DFT results

| compound | symmetry | case | method | average outward displacement of the defect's nearest neighbors [Å] | maximum change in position of a host atom [Å] |
|---|---|---|---|---|---|
| monoclinic InGaAl2Sb4 | Pm, No. 6 | neutral antimony-on-gallium antisite defect (Sb_Ga), 32 atoms per supercell | GGA-PBEsol | 0.266 | 0.455 |
| Ti2CN | P4/mmm | neutral N vacancy, 32-atom cell | GGA-PBE | 0.104 | 0.111 |
| trigonal Sn2GeSi | P3m1, No. 156 | neutral tin monovacancy (V_Sn) (next to 1 Ge and 3 Si), 32 atoms per supercell | GGA-PBEsol | -0.735 | 2.340 |
| Co3NiSi8 | Pm-3m | neutral Ni-on-Si antisite, 24-atom cell | GGA-PBE | 0.033 | 0.036 |
| tetragonal BaPtSi3 | I4mm, No. 107 | neutral barium monovacancy (V_Ba), 25 atoms per supercell | GGA-PBEsol | -0.071 | 0.146 |
| Zn2SeS | P-4m2 | neutral Se vacancy, under +2% of biaxial strain in the (001) plane, 32-atom cell | GGA-PBEsol | -0.181 | 0.700 |
| orthorhombic TaNb3N4 | Pmm2, No. 25 | neutral niobium monovacancy (V_Nb) (site 1 of 3), 32 atoms per supercell | GGA-PBEsol | 0.105 | 0.136 |
| trigonal Mo4AlCP2 | P-3m1, No. 164 | neutral molybdenum monovacancy (V_Mo) (next to 3 P), 32 atoms per supercell | GGA-PBE | -0.154 | 0.188 |
| SnSi2Ge3 | I-4m2 | neutral Sn-on-Ge antisite (next to 2 Si and 2 Sn), under +1% of biaxial strain in the (001) plane, 54-atom cell | GGA-PBEsol | 0.120 | 0.121 |
| willemite-II Si3N4 | I-43d | neutral N vacancy, 28-atom cell | GGA-PBE | -0.053 | 0.079 |
| MgHgSe2 | Cm | neutral Mg vacancy, under +2% of biaxial strain in the (10-10) plane ({211} on the underlying cubic axes), 36-atom cell | DFT-LDA | -0.190 | 0.281 |
| triclinic Al3Ga5As8 | P1, No. 1 | neutral arsenic monovacancy (V_As) (site 5 of 8), 32 atoms per supercell | GGA-PBE | -0.205 | 0.762 |
| orthorhombic MgZnO2 | Amm2, No. 38 | neutral oxygen monovacancy (V_O) (site 1 of 6), 24 atoms per supercell | GGA-PBE | -0.062 | 0.428 |
| monoclinic Co2PtPdSi4 | Pm, No. 6 | neutral silicon-on-palladium antisite defect (Si_Pd), 32 atoms per supercell | GGA-PBEsol | 0.002 | 0.138 |
| hexagonal TaWSe4 | P-6m2, No. 187 | neutral tantalum monovacancy (V_Ta), 24 atoms per supercell | rev-vdW-DF2 | 0.021 | 0.093 |
| monoclinic Ga2AlAs3 | Cm, No. 8 | neutral gallium monovacancy (V_Ga) (site 1 of 2), -1.6% biaxial strain in the (10-10) plane (cubic {211}), 24-atom supercell | GGA-PBE | -0.202 | 0.304 |